First-principles data

- amorphous 3:1:1 indium-gallium-zinc oxide, O atom (bonded to 2 In, 1 Ga and 1 Zn; 3.18 Å from the defect) at interstitial H (charge -1; as H on metal; nearest metals In at 1.9 Å, In at 1.9 Å, Ga at 3.2 Å, Ga at 3.3 Å and Ga at 3.3 Å): r2SCAN (remark: such values missed their lab check; a learned potential made the glass; usually not the lowest form at this charge) quadrupole coupling C_Q of ¹⁷O 2.61 MHz, field-gradient asymmetry η 0.60
- amorphous 3:2:1 indium-gallium-zinc oxide, O atom (bonded to 2 In and 1 Ga; 2.97 Å from the defect) at an O vacancy holding one H (charge -1; as H on metal; the missing O was bonded to 1 In, 1 Ga and 2 Zn; nearest metals Ga at 1.8 Å, Zn at 2.1 Å, In at 2.4 Å, Zn at 2.7 Å and Ga at 3.2 Å): r2SCAN (remark: such values missed their lab check; a learned potential made the glass; it may ionize in a larger cell; metals trap two of the electrons, and in HSE06 such forms are almost never as stable as charge +1; the sign means little, as η is near 1) quadrupole coupling C_Q of ¹⁷O 4.44 MHz, field-gradient asymmetry η 0.90
- amorphous indium gallium oxide with an atomic In:Ga ratio of 1:1, O atom (bonded to 3 In; 3.28 Å from the defect) at an O vacancy holding one H (charge +1; as H on metal; the missing O was bonded to 1 In and 2 Ga; nearest metals Ga at 1.9 Å, In at 2.3 Å, Ga at 2.8 Å, In at 3.5 Å and In at 3.6 Å): LAK on r2SCAN geometries (remark: such values missed their lab check; a learned potential made the glass) quadrupole coupling C_Q of ¹⁷O -3.39 MHz
- amorphous gallium zinc oxide with an atomic Ga:Zn ratio of 2:1, O atom (bonded to 2 Ga and 1 Zn; 3.16 Å from the defect) at an O vacancy (charge +2; the missing O was bonded to 2 Ga and 1 Zn; nearest metals Ga at 2.0 Å, Ga at 2.4 Å, Zn at 2.9 Å, Ga at 3.0 Å and Zn at 3.7 Å): HSE06 on r2SCAN geometries (remark: such values missed their lab check; a learned potential made the glass; includes a lasting rearrangement of the glass) quadrupole coupling C_Q of ¹⁷O 5.95 MHz
- amorphous In-Ga oxide (In:Ga = 1:2), O atom (bonded to 1 In and 2 Ga; 2.74 Å from the defect) at an O vacancy holding one H (charge -1; as H on metal; the missing O was bonded to 3 Ga; nearest metals Ga at 1.9 Å, Ga at 2.2 Å, Ga at 2.5 Å, Ga at 2.5 Å and Ga at 2.9 Å): HSE06 on r2SCAN geometries (remark: such values missed their lab check; a learned potential made the glass; metals trap two of the electrons, and in HSE06 such forms are almost never as stable as charge +1; includes a lasting rearrangement of the glass) quadrupole coupling C_Q of ¹⁷O 5.43 MHz
- amorphous 1:2:1 indium-gallium-zinc oxide, O atom (bonded to 1 In, 2 Ga and 1 Zn at 1.87 to 2.25 Å), defect-free, quenched sample 6: LAK on r2SCAN geometries (remark: such values missed their lab check; a learned potential made the glass) quadrupole coupling C_Q of ¹⁷O 1.63 MHz
- amorphous 5:1:3 indium-gallium-zinc oxide, O atom (bonded to 1 In, 1 Ga and 1 Zn; 1.68 Å from the defect) at interstitial H (charge +1; as a hydroxyl; nearest metals Ga at 2.3 Å, In at 2.5 Å, Ga at 2.8 Å, In at 2.9 Å and Zn at 3.0 Å): r2SCAN (remark: such values missed their lab check; a learned potential made the glass; includes a lasting rearrangement of the glass) quadrupole coupling C_Q of ¹⁷O 2.94 MHz, field-gradient asymmetry η 0.77
- amorphous indium zinc oxide with an atomic In:Zn ratio of 5:1, O atom (bonded to 3 In; 2.75 Å from the defect) at interstitial H (charge -1; as a hydroxyl; nearest metals Zn at 2.6 Å, In at 2.6 Å, In at 2.7 Å, In at 2.8 Å and In at 2.8 Å): HSE06 on r2SCAN geometries (remark: such values missed their lab check; a learned potential made the glass; it may ionize in a larger cell; metals trap two of the electrons, and in HSE06 such forms are almost never as stable as charge +1; includes a lasting rearrangement of the glass) quadrupole coupling C_Q of ¹⁷O 4.41 MHz
- amorphous Ga-Zn oxide (Ga:Zn = 1:5), O atom (bonded to 1 Ga and 3 Zn; 3.52 Å from the defect) at an O vacancy (charge +2; the missing O was bonded to 4 Zn; nearest metals Zn at 1.6 Å, Zn at 1.9 Å, Zn at 2.2 Å, Zn at 2.5 Å and Zn at 3.1 Å): r2SCAN (remark: such values missed their lab check; a learned potential made the glass; includes a lasting rearrangement of the glass) quadrupole coupling C_Q of ¹⁷O -2.40 MHz, field-gradient asymmetry η 0.08
- amorphous indium gallium oxide with an atomic In:Ga ratio of 2:1, O atom (bonded to 4 In at 2.13 to 2.24 Å), defect-free, quenched sample 7: LAK on r2SCAN geometries (remark: such values missed their lab check; a learned potential made the glass) quadrupole coupling C_Q of ¹⁷O -0.94 MHz
- amorphous In-Ga-Zn oxide (In:Ga:Zn = 10:1:1), O atom (bonded to 4 In at 2.16 to 2.58 Å), defect-free, quenched sample 6: LAK on r2SCAN geometries (remark: such values missed their lab check; a learned potential made the glass) quadrupole coupling C_Q of ¹⁷O 3.03 MHz
- amorphous-phase Ga<sub>2</sub>O<sub>3</sub>, O atom (bonded to 3 Ga at 1.84 to 1.93 Å), defect-free, quenched sample 5: LAK on r2SCAN geometries (remark: such values missed their lab check; a learned potential made the glass) quadrupole coupling C_Q of ¹⁷O 5.80 MHz
- amorphous In-Ga-Zn oxide (In:Ga:Zn = 2:3:1), O atom (bonded to 3 In and 1 Zn at 2.04 to 2.31 Å), defect-free, quenched sample 4: LAK on r2SCAN geometries (remark: such values missed their lab check; a learned potential made the glass) quadrupole coupling C_Q of ¹⁷O -3.62 MHz
- amorphous gallium zinc oxide with an atomic Ga:Zn ratio of 1:1, O atom (bonded to 2 Ga and 2 Zn at 1.92 to 2.14 Å) (the lower in coupling of 2 such), defect-free, quenched sample 4: r2SCAN with semicore states (remark: such values missed their lab check; a learned potential made the glass) quadrupole coupling C_Q of ¹⁷O 1.63 MHz
- amorphous indium zinc oxide with an atomic In:Zn ratio of 1:3, O atom (bonded to 1 In and 3 Zn at 1.92 to 2.15 Å), defect-free, quenched sample 6: LAK on r2SCAN geometries (remark: such values missed their lab check; a learned potential made the glass) quadrupole coupling C_Q of ¹⁷O 0.81 MHz
- amorphous indium zinc oxide with an atomic In:Zn ratio of 1:1, O atom (bonded to 4 In; 2.46 Å from the defect) at an O vacancy with one H 3.4 Å away (charge -1; as H on metal; the missing O was bonded to 3 In and 1 Zn; the metals nearest to the vacant site are Zn at 1.6 Å, In at 1.9 Å, In at 1.9 Å, In at 2.8 Å and In at 3.4 Å): LAK on r2SCAN geometries (remark: such values missed their lab check; a learned potential made the glass; it may ionize in a larger cell; metals trap two of the electrons, and in HSE06 such forms are almost never as stable as charge +1) quadrupole coupling C_Q of ¹⁷O 2.27 MHz
- amorphous In-Ga oxide (In:Ga = 1:5), O atom (bonded to 3 Ga; 2.92 Å from the defect) at interstitial H (charge -1; as a hydroxyl; nearest metals Ga at 2.4 Å, Ga at 2.6 Å, Ga at 2.7 Å, Ga at 2.7 Å and Ga at 2.8 Å): HSE06 on r2SCAN geometries (remark: such values missed their lab check; a learned potential made the glass; metals trap two of the electrons, and in HSE06 such forms are almost never as stable as charge +1; the sign means little, as η is near 1) quadrupole coupling C_Q of ¹⁷O -5.53 MHz
- amorphous indium gallium oxide with an atomic In:Ga ratio of 3:1, O atom (bonded to 4 In; 3.56 Å from the defect) at an O vacancy (charge 0; the missing O was bonded to 3 In and 1 Ga; nearest metals In at 1.5 Å, In at 2.4 Å, Ga at 2.5 Å, In at 2.6 Å and In at 2.8 Å): LAK on r2SCAN geometries (remark: such values missed their lab check; a learned potential made the glass; it may ionize in a larger cell; includes a lasting rearrangement of the glass) quadrupole coupling C_Q of ¹⁷O 1.02 MHz
- amorphous indium zinc oxide with an atomic In:Zn ratio of 1:2, O atom (bonded to 1 In and 3 Zn; 3.10 Å from the defect) at an O vacancy (charge 0; the missing O was bonded to 3 Zn; nearest metals Zn at 1.5 Å, Zn at 1.7 Å, Zn at 1.7 Å, Zn at 2.9 Å and Zn at 3.2 Å): HSE06 on r2SCAN geometries (remark: such values missed their lab check; a learned potential made the glass; the sign means little, as η is near 1) quadrupole coupling C_Q of ¹⁷O 2.21 MHz
- amorphous indium zinc oxide with an atomic In:Zn ratio of 1:5, O atom (bonded to 4 Zn; 3.30 Å from the defect) at an O vacancy with one H 3.5 Å away (charge -1; as H on metal; the missing O was bonded to 1 In and 3 Zn; the metals nearest to the vacant site are In at 1.6 Å, Zn at 1.9 Å, Zn at 2.6 Å, Zn at 2.6 Å and Zn at 3.0 Å): r2SCAN (remark: such values missed their lab check; a learned potential made the glass; metals trap two of the electrons, and in HSE06 such forms are almost never as stable as charge +1; includes a lasting rearrangement of the glass) quadrupole coupling C_Q of ¹⁷O 2.87 MHz, field-gradient asymmetry η 0.60
- amorphous In-Zn oxide (In:Zn = 2:1), O atom (bonded to 1 In and 3 Zn; 3.18 Å from the defect) at interstitial H (charge -1; as a hydroxyl; nearest metals Zn at 2.4 Å, In at 2.8 Å, In at 2.9 Å, In at 3.0 Å and In at 3.1 Å): HSE06 on r2SCAN geometries (remark: such values missed their lab check; a learned potential made the glass; metals trap two of the electrons, and in HSE06 such forms are almost never as stable as charge +1) quadrupole coupling C_Q of ¹⁷O 2.11 MHz
- amorphous 1:4:1 indium-gallium-zinc oxide, O atom (bonded to 3 Ga at 1.81 to 2.12 Å), defect-free, quenched sample 4: r2SCAN with semicore states (remark: such values missed their lab check; a learned potential made the glass) quadrupole coupling C_Q of ¹⁷O 3.18 MHz
- amorphous gallium zinc oxide with an atomic Ga:Zn ratio of 5:1, O atom (bonded to 3 Ga; 3.06 Å from the defect) at an O vacancy (charge 0; the missing O was bonded to 3 Ga; nearest metals Ga at 1.5 Å, Ga at 1.7 Å, Ga at 2.4 Å, Ga at 3.1 Å and Ga at 3.4 Å): HSE06 on r2SCAN geometries (remark: such values missed their lab check; a learned potential made the glass) quadrupole coupling C_Q of ¹⁷O 7.11 MHz
- amorphous 2:1:1 indium-gallium-zinc oxide, O atom (bonded to 1 In, 2 Ga and 1 Zn; 2.86 Å from the defect) at interstitial H (charge -1; as a hydroxyl; nearest metals Zn at 2.6 Å, Ga at 2.7 Å, In at 2.7 Å, In at 2.7 Å and Zn at 3.1 Å): r2SCAN (remark: such values missed their lab check; a learned potential made the glass; it may ionize in a larger cell; metals trap two of the electrons, and in HSE06 such forms are almost never as stable as charge +1) quadrupole coupling C_Q of ¹⁷O -1.41 MHz, field-gradient asymmetry η 0.74
- amorphous gallium zinc oxide with an atomic Ga:Zn ratio of 1:2, O atom (bonded to 2 Ga and 1 Zn at 1.83 to 2.11 Å), defect-free, quenched sample 5: r2SCAN with semicore states (remark: such values missed their lab check; a learned potential made the glass) quadrupole coupling C_Q of ¹⁷O 4.66 MHz
- amorphous-phase InGaZnO<sub>4</sub>, O atom (bonded to 2 In, 1 Ga and 1 Zn; 2.81 Å from the defect) at an O vacancy holding one H (charge -1; as H on metal; the missing O was bonded to 1 In and 2 Ga; nearest metals Ga at 1.7 Å, Ga at 1.8 Å, In at 2.4 Å, Zn at 2.8 Å and Zn at 3.2 Å): HSE06 on r2SCAN geometries (remark: such values missed their lab check; a learned potential made the glass; metals trap two of the electrons, and in HSE06 such forms are almost never as stable as charge +1) quadrupole coupling C_Q of ¹⁷O 5.01 MHz
- amorphous 4:1:1 indium-gallium-zinc oxide, O atom (bonded to 1 In, 1 Ga and 1 Zn; 3.33 Å from the defect) at an O vacancy holding one H (charge -1; as H on metal; the missing O was bonded to 2 In, 1 Ga and 1 Zn; nearest metals Zn at 2.0 Å, In at 2.2 Å, In at 2.3 Å, Ga at 2.5 Å and Ga at 3.3 Å): r2SCAN (remark: such values missed their lab check; a learned potential made the glass; it may ionize in a larger cell; metals trap two of the electrons, and in HSE06 such forms are almost never as stable as charge +1) quadrupole coupling C_Q of ¹⁷O 5.15 MHz, field-gradient asymmetry η 0.50
- amorphous 5:1:6 indium-gallium-zinc oxide, O atom (bonded to 1 In and 3 Zn; 2.89 Å from the defect) at interstitial H (charge +1; as a hydroxyl; nearest metals In at 2.6 Å, Zn at 2.7 Å, In at 2.8 Å, In at 2.8 Å and Ga at 2.9 Å): r2SCAN (remark: such values missed their lab check; a learned potential made the glass) quadrupole coupling C_Q of ¹⁷O -1.56 MHz, field-gradient asymmetry η 0.86
- amorphous 2:1:3 indium-gallium-zinc oxide, O atom (bonded to 3 In and 1 Zn at 2.10 to 2.43 Å), defect-free, quenched sample 7: r2SCAN with semicore states (remark: such values missed their lab check; a learned potential made the glass; the sign means little, as η is near 1) quadrupole coupling C_Q of ¹⁷O 3.25 MHz
- amorphous In-Ga-Zn oxide (In:Ga:Zn = 4:2:3), O atom (bonded to 1 In and 2 Ga; 2.92 Å from the defect) at an O vacancy holding one H (charge -1; as H on metal; the missing O was bonded to 2 In and 2 Zn; nearest metals In at 1.7 Å, In at 2.1 Å, Zn at 2.3 Å, Zn at 2.3 Å and In at 3.2 Å): r2SCAN (remark: such values missed their lab check; a learned potential made the glass; metals trap two of the electrons, and in HSE06 such forms are almost never as stable as charge +1) quadrupole coupling C_Q of ¹⁷O 5.47 MHz, field-gradient asymmetry η 0.81
- amorphous 1:3:6 indium-gallium-zinc oxide, O atom (bonded to 1 Ga and 3 Zn; 3.90 Å from the defect) at an O vacancy (charge 0; the missing O was bonded to 1 Ga and 3 Zn; nearest metals Ga at 1.4 Å, Zn at 1.7 Å, Zn at 1.8 Å, Zn at 2.5 Å and Zn at 3.5 Å): r2SCAN (remark: such values missed their lab check; a learned potential made the glass; the sign means little, as η is near 1) quadrupole coupling C_Q of ¹⁷O -2.79 MHz, field-gradient asymmetry η 0.93